Calculated properties

compound; case; functional; remark; result
freestanding Hf0.5Zr0.5O2 membrane with (011) faces and 8 cation layers, derived from the polar oIII polymorph (Pca2_1); polar direction c, Hf/Zr/Hf/Zr plane sequence, each surface loses 2 O per 37 Å² cell and gains 2 F per O lost; r2SCAN+rVV10; "not checked against measurements; the k-mesh can miss a band edge"; "electron affinity (from the bulk band edge, polarization's positive face) 4.24 eV; electron affinity (from the bulk band edge, polarization's negative face) 5.90 eV"
unsupported 5-cation-layer ZrO2 (010) slab cleaved from the monoclinic P21/c phase; uncovered surfaces; r2SCAN+rVV10; "not checked against measurements; it may have no barrier to the lower form; only metastable; the k-mesh can miss a band edge"; "electron affinity (from the bulk band edge, face with the higher vacuum level) 3.95 eV; electron affinity (from the bulk band edge, face with the lower vacuum level) 3.80 eV"
a free-standing (001) film of 4 cation layers cut from monoclinic (P21/c) HfO2; with 2 × (O replaced by 2 F) on each face per 26 Å² cell; one-shot HSE06 on r2SCAN+rVV10 orbitals and geometries; "not checked against measurements; the k-mesh can miss a band edge"; electron affinity (from the bulk band edge, mean of both faces) 4.49 eV